Simulation summary

Ir4Co6AgRh (Fmm2) was studied in GAM, where its DOS within ~0.4 eV of E_F equals 1.235 states/eV per atom, its spin polarisation near the Fermi level equals -40.81 % and its highest spin magnetic moment among all atomic sites equals 1.955 Bohr magnetons.

The (010) surface of Ga2O3 (Pbcn) (5.0 Å film) was studied in DFT (PBEsol), where its surface energy σ equals 1.48 J/m^2.